Simulation summary

Formula  Space group  System  Theory  Remark  Result
double perovskite Ba2YSbO6  -  -  hybrid DFT (HSE06)  doubtful  hole effective mass mh* harmonically averaged over directions 1.324 mₑ
rutile vanadium dioxide  #136  +3% uniaxial strain along [110], other dimensions held  BEEF-vdW  -  magnetic moment 0.33 μB per atom